Simulation summary

| Crystal | Space group | Functional | Refractive index at long wavelengths | Electronic permittivity | Refractive index at 589 nm | Birefringence at long wavelengths | Birefringence at 589 nm | Onset of direct absorption at 1 per μm [eV] |
|---|---|---|---|---|---|---|---|---|
| SnAg2SrSe2S2 | C2, No. 5 | r2SCAN+rVV10 shifted to the HSE06 gap | 2.62 | 6.85 | 2.94 | 0.237 | 0.381 | 2.06 |